Computed values

At the r2SCAN level, RhTb2Si3 (P6_3/mmc, #194) shows an elastic constant C11 of 268 GPa, an elastic constant C12 of 88.6 GPa, an elastic constant C13 of 51.3 GPa, an elastic constant C33 of 153 GPa and an elastic constant C44 of 67.6 GPa.
According to r2SCAN, Ag2Mg9La3 (Immm, #71) has an Im ε_inter at ħω = 0.5 eV of 106, an Im ε_inter at ħω = 0.75 eV of 68, an Im ε_inter at ħω = 1 eV of 44, an Im ε_inter at ħω = 1.25 eV of 29, an Im ε_inter at ħω = 1.5 eV of 21 and an Im ε_inter at ħω = 2 eV of 15.
At the r2SCAN+rVV10 level, MnZnTe2 (R3m, #160) shows an effective mass of electrons of 0.63 m_0.
At the r2SCAN level, BiSnNi2 (Pmmn, #59) shows a Fermi-level DOS projected onto Ni 3d orbitals (per eV per Ni atom) of 0.63, a Fermi-level DOS projected onto Sn 5s orbitals (per eV per Sn atom) of 0.071, a Fermi-level DOS projected onto Sn 5p orbitals (per eV per Sn atom) of 0.32, a Fermi-level DOS projected onto Bi 6s orbitals (per eV per Bi atom) of 0.061 and a Fermi-level DOS projected onto Bi 6p orbitals (per eV per Bi atom) of 0.41.
At the r2SCAN level, RuTi4S8 (C2/m, #12) shows an electron occupation of the 3d subshell per titanium atom of 2.7, a Ti 3d-band center vs. EF (occupied states) of -3.38 eV, an electron occupation of the 4d subshell per ruthenium atom of 7.0, a Ru 4d-band center vs. EF (occupied states) of -2.77 eV, an electron occupation of the 3p subshell per sulfur atom of 4.5 and a S 3p-band center vs. EF (occupied states) of -4.01 eV.
At the r2SCAN level, CuCo (P3m1, #156) shows a Drude plasma frequency of 6.75 eV, a Fermi-surface rms average of vF of 6.23 ×10⁵ m/s, a λ × ρ0 of 8.27 ×10⁻¹⁶ Ω m², a smallest intraband plasma frequency of 5.79 eV, a Drude plasma energy (maximum over directions) of 7.18 eV and a figure of merit ρλ along the optimal transport axis of 6.87 ×10⁻¹⁶ Ω m².
At the r2SCAN+rVV10 level, As8Te3 (R-3m, #166) shows an Im ε_inter at ħω = 0.5 eV of 36, an Im ε_inter at ħω = 0.75 eV of 45, an Im ε_inter at ħω = 1 eV of 46, an Im ε_inter at ħω = 1.25 eV of 54, an Im ε_inter at ħω = 1.5 eV of 46 and an Im ε_inter at ħω = 2 eV of 44.
According to r2SCAN+U, AgPuCl6 (R-3) has an E_hull of 65 meV per atom and a theoretical density of 4.27 g/cm³.